Computed values

crystal	symmetry	system	functional	result
Zn₂SeS	P4̄m2	3/3 superlattice	TM	hole mass (harmonic mean over directions) 0.356 m_e
Sr₂FeCuO₄	Amm2	1/1 superlattice	SCAN+rVV10	density of states within about 0.4 eV of the Fermi level 0.129 states/eV per atom; spin polarisation near the Fermi level 0.78 %; largest spin moment on one atom 3.320 μB
CoIrPt₂Cu₂	C2/m	1/1 superlattice	PBEsol+DMFT	calculated band gap 0.0 eV
Cu3AsSe2S2	P-42m	2 + 2 superlattice	DFT (r2SCAN)	volume 20 Å³ per atom